DFT results

| Compound | Space group | Case | Method | Remark | Result |
|---|---|---|---|---|---|
| As<sub>4</sub>Ga<sub>2</sub>SiZn | I-42m, No. 121 | Al interstitial defect (Al<sub>i</sub>) | the study of a defect in DD-RSH-CAM (with r2SCAN's lattice and size correction) | - | defect's donor level by DD-RSH-CAM, below the conduction-band bottom 0.08 eV; defect's acceptor level by DD-RSH-CAM, above the valence-band top 1.74 eV; defect's deepest level by DD-RSH-CAM, from the nearer band edge 0.66 eV |
| α-Bi<sub>2</sub>O<sub>3</sub> | - | Pb-for-Bi substitution (Pb<sub>Bi</sub>) | the study of a defect in DD-RSH-CAM (with r2SCAN's lattice and size correction) | - | defect's donor level by DD-RSH-CAM, below the conduction-band bottom 2.55 eV; defect's acceptor level by DD-RSH-CAM, above the valence-band top 1.46 eV; defect's deepest level by DD-RSH-CAM, from the nearer band edge 1.46 eV |
| SSc<sub>2</sub>Se<sub>2</sub> | C2/m, No. 12 | H interstitial defect (H<sub>i</sub>) | the study of a defect in DD-RSH-CAM (with r2SCAN's lattice and size correction) | - | defect's donor level by DD-RSH-CAM, below the conduction-band bottom 0.13 eV; defect's acceptor level by DD-RSH-CAM, above the valence-band top 1.69 eV; defect's deepest level by DD-RSH-CAM, from the nearer band edge 0.13 eV; formation energy of interstitial H⁺ at the valence-band top, from H2 gas, by DD-RSH-CAM 0.15 eV |
| antifluorite CMg<sub>2</sub> | - | Al interstitial defect (Al<sub>i</sub>) | a hydrogen-like model (on r2SCAN's band mass) | a hydrogen-like estimate | defect's donor level by DD-RSH-CAM, below the conduction-band bottom 0.02 eV |
| keatite (O<sub>2</sub>Si) | - | Cr-for-Si substitution (Cr<sub>Si</sub>) | the study of a defect in DD-RSH-CAM (with r2SCAN's lattice and size correction) | - | defect's donor level by DD-RSH-CAM, below the conduction-band bottom 8.72 eV; defect's acceptor level by DD-RSH-CAM, above the valence-band top 5.93 eV; defect's deepest level by DD-RSH-CAM, from the nearer band edge 5.02 eV |
| HfO<sub>4</sub>Zr | P2<sub>1</sub>/c, No. 14 | Zr-on-Hf antisite defect (Zr<sub>Hf</sub>) | the study of a defect in DD-RSH-CAM (in r2SCAN's lattice) | - | defect's donor level by DD-RSH-CAM, below the conduction-band bottom 5.38 eV; defect's acceptor level by DD-RSH-CAM, above the valence-band top 5.92 eV; defect's deepest level by DD-RSH-CAM, from the nearer band edge 1.19 eV |
| F<sub>8</sub>Sn<sub>3</sub> | P2<sub>1</sub>/c, No. 14 | Se interstitial defect (Se<sub>i</sub>) | the study of a defect in DD-RSH-CAM (with r2SCAN+rVV10's lattice and size correction) | - | defect's donor level by DD-RSH-CAM, below the conduction-band bottom 4.09 eV; defect's acceptor level by DD-RSH-CAM, above the valence-band top 3.25 eV; defect's deepest level by DD-RSH-CAM, from the nearer band edge 3.18 eV |
| CsIO<sub>3</sub> | R3m, No. 160 | Li interstitial defect (Li<sub>i</sub>) | the study of a defect in DD-RSH-CAM (with r2SCAN's lattice and size correction) | - | defect's donor level by DD-RSH-CAM, below the conduction-band bottom 1.77 eV; defect's acceptor level by DD-RSH-CAM, above the valence-band top 4.53 eV; defect's deepest level by DD-RSH-CAM, from the nearer band edge 1.77 eV |
| Pb2Ti3O8 | C2/m | interstitial Cl | the study of a defect in DD-RSH-CAM (in r2SCAN+rVV10's lattice) | - | defect's donor level by DD-RSH-CAM, below the conduction-band bottom 2.37 eV; defect's acceptor level by DD-RSH-CAM, above the valence-band top 1.48 eV; defect's deepest level by DD-RSH-CAM, from the nearer band edge 1.48 eV |
| MgTe | F-43m | As on Te's site | the study of a defect in DD-RSH-CAM (with r2SCAN+rVV10's lattice and size correction) | - | defect's donor level by DD-RSH-CAM, below the conduction-band bottom 3.22 eV; defect's acceptor level by DD-RSH-CAM, above the valence-band top 1.19 eV; defect's deepest level by DD-RSH-CAM, from the nearer band edge 1.19 eV |
| bismuthinite (Bi<sub>2</sub>S<sub>3</sub>) | - | O interstitial defect (O<sub>i</sub>) | the study of a defect in DD-RSH-CAM (with r2SCAN+rVV10's lattice and size correction) | - | defect's donor level by DD-RSH-CAM, below the conduction-band bottom 0.97 eV; defect's acceptor level by DD-RSH-CAM, above the valence-band top 1.24 eV; defect's deepest level by DD-RSH-CAM, from the nearer band edge 0.97 eV |
| uzonite (As<sub>4</sub>S<sub>5</sub>) | - | F interstitial defect (F<sub>i</sub>) | the study of a defect in DD-RSH-CAM (on r2SCAN+rVV10's structures) | - | defect's donor level by DD-RSH-CAM, below the conduction-band bottom 1.49 eV; defect's acceptor level by DD-RSH-CAM, above the valence-band top 1.46 eV; defect's deepest level by DD-RSH-CAM, from the nearer band edge 1.46 eV |
| CdTe<sub>4</sub>Zn<sub>3</sub> | P-43m, No. 215 | F interstitial defect (F<sub>i</sub>) | the study of a defect in DD-RSH-CAM (with r2SCAN+rVV10's lattice and size correction) | - | defect's donor level by DD-RSH-CAM, below the conduction-band bottom 2.14 eV; defect's acceptor level by DD-RSH-CAM, above the valence-band top 0.35 eV; defect's deepest level by DD-RSH-CAM, from the nearer band edge 0.35 eV |
| Ca<sub>3</sub>Ga<sub>2</sub>P<sub>4</sub> | C2/c, No. 15 | H interstitial defect (H<sub>i</sub>) | the study of a defect in DD-RSH-CAM (with r2SCAN+rVV10's lattice and size correction) | - | defect's donor level by DD-RSH-CAM, below the conduction-band bottom 1.21 eV; defect's acceptor level by DD-RSH-CAM, above the valence-band top 0.64 eV; defect's deepest level by DD-RSH-CAM, from the nearer band edge 0.64 eV; formation energy of interstitial H⁺ at the valence-band top, from H2 gas, by DD-RSH-CAM 0.80 eV |
| Al<sub>2</sub>MgS<sub>2</sub>Se<sub>2</sub> | R-3m, No. 166 | Na-for-Mg substitution (Na<sub>Mg</sub>) | the study of a defect in DD-RSH-CAM (with r2SCAN+rVV10's lattice and size correction) | - | defect's donor level by DD-RSH-CAM, below the conduction-band bottom 2.86 eV; defect's acceptor level by DD-RSH-CAM, above the valence-band top 1.14 eV; defect's deepest level by DD-RSH-CAM, from the nearer band edge 1.14 eV |
| BaS<sub>3</sub>Sn<sub>2</sub> | P2<sub>1</sub>/m, No. 11 | N interstitial defect (N<sub>i</sub>) | the study of a defect in DD-RSH-CAM (in r2SCAN+rVV10's lattice) | - | defect's donor level by DD-RSH-CAM, below the conduction-band bottom 1.52 eV; defect's acceptor level by DD-RSH-CAM, above the valence-band top 0.48 eV; defect's deepest level by DD-RSH-CAM, from the nearer band edge 0.48 eV |
| O<sub>4</sub>Sn<sub>3</sub> | P2<sub>1</sub>/c, No. 14 | Na interstitial defect (Na<sub>i</sub>) | the study of a defect in DD-RSH-CAM (with r2SCAN+rVV10's lattice and size correction) | - | defect's donor level by DD-RSH-CAM, below the conduction-band bottom 0.50 eV; defect's acceptor level by DD-RSH-CAM, above the valence-band top 2.41 eV; defect's deepest level by DD-RSH-CAM, from the nearer band edge 0.50 eV |
| Al<sub>2</sub>AsSb | P-4m2, No. 115 | Ag interstitial defect (Ag<sub>i</sub>) | a hydrogen-like model (on r2SCAN+rVV10's band mass) | a hydrogen-like estimate | defect's donor level by DD-RSH-CAM, below the conduction-band bottom 0.02 eV; defect's deepest level by DD-RSH-CAM, from the nearer band edge 0.02 eV |
| Bi<sub>2</sub>Se<sub>3</sub> | C2/m, No. 12 | H interstitial defect (H<sub>i</sub>) | a hydrogen-like model (on r2SCAN+rVV10's band mass) | a hydrogen-like estimate | defect's donor level by DD-RSH-CAM, below the conduction-band bottom 0.00 eV; defect's deepest level by DD-RSH-CAM, from the nearer band edge 0.00 eV |
| K2SnP2 | Ibam | interstitial F | the study of a defect in DD-RSH-CAM (with r2SCAN+rVV10's lattice and size correction) | - | defect's donor level by DD-RSH-CAM, below the conduction-band bottom 1.73 eV; defect's acceptor level by DD-RSH-CAM, above the valence-band top 1.00 eV; defect's deepest level by DD-RSH-CAM, from the nearer band edge 1.00 eV |
| Ag<sub>3</sub>AsS<sub>4</sub> | Pmn2<sub>1</sub>, No. 31 | Li interstitial defect (Li<sub>i</sub>) | the study of a defect in DD-RSH-CAM (with r2SCAN's lattice and size correction) | - | defect's donor level by DD-RSH-CAM, below the conduction-band bottom 0.29 eV; defect's acceptor level by DD-RSH-CAM, above the valence-band top 1.94 eV; defect's deepest level by DD-RSH-CAM, from the nearer band edge 0.29 eV |
| antiperovskite GeOSr<sub>3</sub> | Pnma, No. 62 | Ge vacancy (V<sub>Ge</sub>) | a hydrogen-like model (on r2SCAN+rVV10's band mass) | a hydrogen-like estimate | defect's donor level by DD-RSH-CAM, below the conduction-band bottom 0.00 eV; defect's deepest level by DD-RSH-CAM, from the nearer band edge 0.02 eV |
| β-As2Te3 | R-3m | Te on As's site | a hydrogen-like model (on r2SCAN+rVV10's band mass) | a hydrogen-like estimate | defect's donor level by DD-RSH-CAM, below the conduction-band bottom 0.00 eV; defect's deepest level by DD-RSH-CAM, from the nearer band edge 0.00 eV |
| S<sub>3</sub>SeZn<sub>4</sub> | R3m, No. 160 | S self-interstitial (S<sub>i</sub>) | the study of a defect in DD-RSH-CAM (with r2SCAN's lattice and size correction) | - | defect's donor level by DD-RSH-CAM, below the conduction-band bottom 2.70 eV; defect's acceptor level by DD-RSH-CAM, above the valence-band top 3.12 eV; defect's deepest level by DD-RSH-CAM, from the nearer band edge 0.58 eV |